Computed values

[DFT (r2SCAN)] InAlP2 (P-4m2) with 1.56% C substitution for P (3.4×10²⁰ cm⁻³), chemically ordered alloy, periodic neutral impurities, r2SCAN lattice of the undoped host, spin-orbit coupling neglected (remark: not checked against measurements): number of free holes per dopant = 1
[r2SCAN + one-dimensional multiphonon theory with HSE06 coupling] 4H-SiC in P63mc, Sc on Si's site next to a vacancy of C, on the hexagonal site of C and the quasi-cubic site of Si, net spin 0 μB at charge +1 and 1 μB at charge 0 (remark: other routes probably dominate; such values missed their lab check badly, and real capture can be far faster): direct multiphonon capture cross-section at 300 K (hole capture at charge 0) = 2.9e-18 cm²
[r2SCAN+rVV10] amorphous SiO2 with 1.4 × 10¹⁴ free OH groups/cm², etch step (*O)3SiF + HF(g) + H2O(g) → (*O)2SiF2 + *OH + H2O(g) (HF breaking the Si-O back bond, with H2O as the proton's relay), Si site, starting coordination 1 F (1.58 Å) + 3 O (1.63, 1.63, 1.65 Å), rupture of the 1.65 Å bond, lateral cell area 1.45 nm² (remark: one patch of a glass that a learned potential made; one site of one small amorphous model; other bonds change too; the saddle covers only part of the step; the surface is metastable, as it has a lower form): zero-point correction to the activation barrier (from the adsorbed state) = -0.04 eV, zero-point correction to the transition-state energy (relative to the separated reactants) = 0.15 eV
[r2SCAN+rVV10] Si(001)(2×1)-H, band of the Si-B stretch of BH2 bonded to two Si (the lower in wavenumber of 2 such; one mode per cell) at the reacting site after the step BH3(g) + H* → BH2* + H2(g) (at a surface Si atom), cell covering 2.4 square nanometres (remark: not checked against measurements; other bonds also changed, which the equation doesn't show; the product may have lower forms): infrared intensity (per cell, field normal to the surface) = 0.9 km/mol
[DFT (PBEsol)] H diffusion along the coincidence interface of Cu(111) with N-terminated WC-type TaN(0001), matched at 4:3 surface cells, rotated by 30°, TaN strained by -0.6% and -0.6% (remark: the same calculation in r2SCAN missed its lab check; an idealized interface): migration barrier of the interstitial H (along [-101]) = 0.39 eV, migration barrier of the interstitial H (along [1-21]) = 0.39 eV
[r2SCAN on r2SCAN+rVV10 geometries] Mo(110), with half a layer of O in threefold hollows (2×1), surface O atom (bonded to 3 Mo, and to Si of the adsorbate; 0.2 Å above the adsorbate-free surface's top heavy atom) beside the adsorbed product of the step SiH3(NiPr2) → SiH3* + NiPr2*, coverage 0.89 per nm² (remark: the product may have lower forms): Bader charge of O (ground state) = -1.45 e, Bader charge of O (with the core hole, counting its charge) = -0.93 e
[DFT (r2SCAN)] a-In-Ga-O (cation ratio In:Ga = 3:1), In atom (with a share of the trapped electrons; neighbours O at 2.11, 2.21, 2.23 and 2.24 Å; nearest metal In at 2.81 Å; 2.28 Å from the defect) at an O vacancy holding one H (charge -1; as H on metal; the missing O was bonded to 4 In; nearest metals In at 2.0 Å, In at 2.3 Å, In at 2.3 Å, In at 2.3 Å and In at 3.6 Å) (remark: such values missed their lab check, which had only other elements; a learned potential made the glass; it may ionize in a larger cell; metals trap two of the electrons, and in HSE06 such forms are almost never as stable as charge +1; the sign means little, as η is near 1): quadrupole coupling C_Q of ¹¹⁵In = -304 MHz, field-gradient asymmetry η = 0.91
[r2SCAN on HSE06 geometries] GaAs (gallium(III) arsenide), silicon–nitrogen defect pair (Si_Ga–N_As), charge 0, spin 1/2, about Cs symmetry, nucleus: Ga with 4 As at 2.45 to 2.48 Å, 7.59 Å from the atom with the most spin, mean of 2 alike (remark: this charge is never the stable one; probably depends on the cell's size): net spin on the atom (in its Voronoi cell) = 0.018 electrons
[r2SCAN+rVV10] adsorbate-free Ir(111), reaction Ru(EtCp)2 → C14H17Ru* + H* (dissociative adsorption), cell cross-section 1.02 nm² parallel to the surface (remark: other bonds change too): zero-point correction to the activation barrier (from the adsorbed state) = -0.14 eV
[RPBE + harmonic transition-state theory on rescaled r2SCAN geometries and vibrations] VSi2 (vanadium disilicide) in P6222, no. 180, Br_i migration, resting configuration: Br substituting for Si, displaced Si atom pushed off its site, maximum-diffusivity direction within the (001) plane, P_Br2 = 1 bar, dilute solution assumed, no compound formed (remark: not checked against measurements; the lowest interstitial has a host atom off its site, which may take a high barrier to reach; in the undisturbed crystal it would dissolve less, bind to vacancies much more strongly and perhaps move faster; the small cell strains the saddle, raising its energy): log10 of the permeability in atoms/(m s) (100 °C) = -111.1, log10 of the permeability in atoms/(m s) (400 °C) = -54.3, log10 of the permeability in atoms/(m s) (800 °C) = -27.8
[binary-encounter-Bethe (BEB) theory on G0W0 levels//ωB97X-D3(BJ)] gaseous Ag(OH), name: hydroxosilver (remark: not checked against measurements): electron-impact ionization rate coefficient (Maxwellian electrons, kT = 2 eV) = 3e-16 m³/s, electron-impact ionization rate coefficient (Maxwellian electrons, kT = 3 eV) = 2.2e-15 m³/s, electron-impact ionization rate coefficient (Maxwellian electrons, kT = 5 eV) = 1.3e-14 m³/s, electron-impact ionization rate coefficient (Maxwellian electrons, kT = 10 eV) = 6.1e-14 m³/s
[PBEsol ΔSCF on r2SCAN+rVV10 geometries] hydroxylated rutile SnO2(110), with 4.7 terminal OH and 4.7 bridging OH per nm², Sn atom (in C2H8NOSn; bonded to O and N, and to 3 O of the surface) of the adsorbed product of the step (O)2Sn(NMe2)2* + H2O → (O)2Sn(NMe2)(OH)* + HNMe2 (earlier: Sn(NMe2)4 binds at O-H and loses NMe2 as HNMe2, then the grafted group loses NMe2 as HNMe2 to another O-H), coverage 0.78 per nm² (remark: not checked against measurements; one NMe2 had taken a further hydrogen beforehand, which the equation doesn't show; the product may have lower forms): core-level Sn 3d5/2 binding-energy shift (relative to Sn bonded to 4 N in gaseous Sn(NMe2)4) = 0.85 eV
[HSE06 on r2SCAN geometries] amorphous In-Ga-Zn oxide (In:Ga:Zn = 2:3:1), O atom (bonded to 2 In and 2 Ga; 3.36 Å from the defect) at an O vacancy (charge 0; the missing O was bonded to 1 In, 1 Ga and 2 Zn; nearest metals Ga at 1.3 Å, Zn at 1.8 Å, Zn at 1.9 Å, In at 2.4 Å and In at 3.3 Å) (remark: such values missed their lab check; a learned potential made the glass; the sign means little, as η is near 1): quadrupole coupling C_Q of ¹⁷O = 2.34 MHz
[ωB97M-V/SMD//B3LYP-D4] third transition state in the aqueous cleavage of the Ge-N bond of GeF3-NH2 (a cluster model of the oxidised surface of a nitride of Ge) by HF, 3 further explicit waters, etchant at 1 mol/L, associative path; at this point: Ge-O forms: Ge-N Wiberg bond order (bond to the leaving group) = 0.60, intrinsic atomic orbital charge on the central Ge = 1.91 e, intrinsic atomic orbital charge on the leaving N = -0.75 e, Ge-O Wiberg bond order (forming bond) = 0.04
[hybrid DFT (HSE06)] m-zirconium oxide, oxygen–hafnium defect pair (O_i–Hf_Zr), charge +1, spin 1/2, about C1 symmetry, nucleus: Zr with 8 O at 2.10 to 2.30 Å, 2.19 Å from the atom with the most spin (remark: this charge is never the stable one; the sign means little, as η is near 1): quadrupole coupling eQVzz/h of ⁹¹Zr = 33.5 MHz, field-gradient asymmetry η = 0.92
[DFT (PBEsol)] diffusion of silicon along a Σ7 (321)[-111] symmetrical tilt grain boundary in face-centered cubic aluminum (remark: the same calculation in r2SCAN missed its lab check): activation energy including any defect formation (along [-111]) = 0.91 eV, activation energy including any defect formation (along [1-45]) = 0.91 eV, activation energy in the easiest direction minus the bulk's = -0.36 eV, activation energy in the easiest direction minus the bulk's, plus the segregation energy = -0.65 eV
[rev-vdW-DF2] surface reaction Ni(tmeda)Cl2(a) + Al(C2H5)3(a) → Ni(tmeda)Cl(a) + Al(C2H5)3Cl(a) on a slab of Al-terminated NiAl(100), tmeda: tetramethylethylenediamine (remark: this method puts whole depositions too far uphill): reaction energy (each species adsorbed separately) = -0.22 eV
[DFT (PBEsol)] OH-terminated amorphous InGaZnO4 (6.9 OH nm⁻²), band of the rock of SiH2 bonded to two O (mixed with the skeletal bend at SiH2 bonded to two O; one mode per cell) at the reacting site after the step O-H* + O-SiH3* → (O)2SiH2* + H2 (earlier: SiH3(NiPr2) binds at O-H and loses NiPr2 as HNiPr2), cell covering 1.2 square nanometres (remark: such values missed their lab check in r2SCAN+rVV10; one small patch, and a learned potential made the glass; the product may have lower forms): harmonic wavenumber = 661 cm-1
[rev-vdW-DF2] reaction Co(iPr-amd)2* → Co(CH3CH(CH3)NC(CH3)NC(CH3)CH3)(iPr-amd)* + H* on Co/Si-terminated CoSi(100) precovered with 5.1 Cl per nm², 1.56 nm² cell, iPr-amd: N,N'-diisopropylacetamidinate: C-H distance in the transition state (breaking bond) = 1.76 Å, magnitude of the transition state's imaginary frequency (rigid slab) = 268 cm-1, net Bader charge on the adsorbate in the transition state = 0.78 e, zero-point correction to the forward barrier = -0.14 eV
[r2SCAN+rVV10//rev-vdW-DF2] elementary step Al(CH3)2Cl* → Al(CH3)2* + Cl* over Al/Co-terminated CoAl(110) with 14.3 Al adatoms per nm², 0.91 nm² of surface per periodic cell (remark: the same calculation in rev-vdW-DF2 missed its lab check on clean surfaces' barriers; the slab's lower magnetic state isn't used; the clean surface's value is doubtful; further bonds break past the saddle; the top lies below the separated reactants or products): energy of the transition state less that on the clean surface, both relative to the gas = 0.17 eV
[rev-vdW-DF2] gaseous AlC9H23N2, the monomer of Al2(tBu)4(CH5N2)2 (CH5N2 has SMILES CN[NH-]), of the crystal in space group P21/c, Z = 4 (primitive cell), hypothetical packing adopted from the Ga analogue: dipole moment = 2.94 D
[PBE0-D3(BJ)/SMD//B3LYP-D4] cleavage of the Al–N bond by H3PO4 in water for the Al(OH)2(H2O)-NHAl(OH)2(H2O) cluster model of AlN, microsolvated by 3 extra waters, 1 mol/L etchant, metal binds the entering ligand first (remark: this method missed its lab check; includes the metal's uptake of water; the metal may hold too few waters; forms with a further bridge, which can be much lower, were left out): Gibbs energy of the first transition state relative to the separated reactants (Al-O forms, 25 °C) = -6.2 kJ/mol
[TASK] O vacancy with added 2 H near the interface of SiO2 on Si(001) (model 2), 1.4 Å into the a-SiO2 from interface 1 (remark: one site in one model; shallow levels aren't counted): stable charge across the gap of Si = 0.00 e
[r2SCAN on r2SCAN+rVV10 geometries] hydroxylated (0001)-oriented α-Al2O3 slab with 5.1 singly coordinated and 5.1 bridging OH groups per nm², Cl atom (in BCl2; bonded to B; one of 2 alike) of reacted BCl3 (split into BCl2 (on O) and Cl (on Al)), areal coverage of 0.73 per square nanometer (remark: other products may be lower): Bader charge of Cl (ground state) = -0.72 e, Bader charge of Cl (with the core hole, counting its charge) = 0.06 e, adsorbate's gain of Bader electrons with the core hole (which overstates the charge transfer) = 0.14, range of the initial-state Cl 2p3/2 shifts over the like atoms (highest less lowest) = 0.07 eV
[HSE06 on r2SCAN geometries] amorphous In-Zn oxide (In:Zn = 2:1), O atom (of a hydroxyl; neighbours In at 2.21 Å (which has 6 O), In at 2.23 Å (5 O); H at 0.986 Å; 0.99 Å from the defect) at an O vacancy holding two H (charge +2; as one H on metal and a hydroxyl; the missing O was bonded to 4 In; nearest metals In at 1.9 Å, In at 2.0 Å, In at 2.4 Å, In at 2.6 Å and In at 3.3 Å) (remark: such values missed their lab check; a learned potential made the glass; includes a lasting rearrangement of the glass): quadrupole coupling C_Q of ¹⁷O = 6.01 MHz, field-gradient asymmetry η = 0.66
[r2SCAN+rVV10//rev-vdW-DF2] solid Mg(C6H8B)2 (C6H8B has SMILES CB1C=C[CH-]C=C1), 2 formula units per primitive cell of the P21/c molecular crystal (remark: the same calculation in rev-vdW-DF2 missed its lab check on differences between like compounds): static sublimation energy (no vibrations) = 99.6 kJ/mol, sublimation enthalpy at 298 K = 93.8 kJ/mol
[HSE06-D3(BJ) on r2SCAN+rVV10 geometries] PtSSe (S-Pt-Se from the bottom) on SnS2 bilayer in AbC CbA stacking, anion positions in capital letters, lowest plane first, strained to remove the lattice mismatch (remark: not checked against measurements): electrostatic potential step (vacuum above minus below) = 730.7 mV
[DFT (r2SCAN)] Ni2Al3 in P-3m1, no. 164, vacancy-mediated migration of gold, replacing nickel, with a nickel-site vacancy as its partner: magnetic moment of Au (at the transition state) = 0 μB, relaxation volume (at the transition state) = 10.8 Å³, shortest Au-Al distance (at the transition state) = 2.49 Å, shortest Au-Ni distance (at the transition state) = 2.75 Å
[r2SCAN-D4/SMD//B3LYP-D4] silicon oxidation by aqueous H2SO5 in the cluster approximation (Si-Si bond of Si(SiH3)(OH)2-SiH3), one-step oxidation mechanism, with 3 additional explicit waters, etchant as a preformed complex at 1 M (remark: this method missed its lab check; another saddle is lower in this method): Gibbs energy barrier at 25 °C (largest rise from the reactants or any minimum reached first) = 66.1 kJ/mol, log10 of the Eyring rate per bond in s⁻¹ (25 °C, 1 mol/L of preassociated etchant) = 1.2
[rev-vdW-DF2//r2SCAN+rVV10] fluorinated (-111) surface of monoclinic ZrO2 with 18.0 F atoms per nm², reaction Zr(CH3)2* + F* + CH4(g) → Zr(CH3)3* + HF(g) at a top Zr atom (originally bonded to 6 F; already out on the surface, 6.4 Å from its lattice site), reconstructed surface, 1.33 nm² cell (remark: not checked against measurements; includes a rearrangement of the surface; the last uptake includes an O atom's return to its site; the surface has many rebuilt forms, and lower ones may exist; the surface is metastable, as it has a lower form): reaction energy of the ligand's uptake = 2.24 eV
[r2SCAN+rVV10 on rescaled r2SCAN geometries] Mo2C in Pbcn, interstitial S, another low site, S takes a site of C and pushes that atom out, S next to 6 Mo and 1 C, host C displaced off the lattice sites, 0.47 Å from the nearest ideal C site (remark: not checked against measurements; the lowest interstitial has a host atom off its site, which may take a high barrier to reach): relative energy (above r2SCAN's most stable site, which has S next to 6 Mo, host C displaced off the lattice sites; without zero-point energy) = 0.03 eV
[rev-vdW-DF2] bare Ru(0001), band of the antisymmetric C-H stretch of CH2 bonded to C and three Ru (one mode per cell) at the reacting site after the step ZnEt* → Zn* + Et* (earlier: ZnEt2 dissociates at its bond to Et), 1.0 nm² cell (remark: not checked against measurements; the product may have lower forms): infrared intensity (per cell, field normal to the surface) = 0.0 km/mol